According to harmonic transition-state theory on RPBE//rev-vdW-DF2, *Al(CH2CHCH2)Cl → *Al(CH2CHCH2) + *Cl on the Al/Co-terminated CoAl(110) facet has a log10 of the rate constant of the forward reaction in s⁻¹ at 200 °C of 7.1, a log10 of the rate constant of the forward reaction in s⁻¹ at 300 °C of 8.0, a log10 of the rate constant of the forward reaction in s⁻¹ at 400 °C of 8.6 and a log10(k_rev/s⁻¹) at 300 °C, per site at unit coverages of 11.6.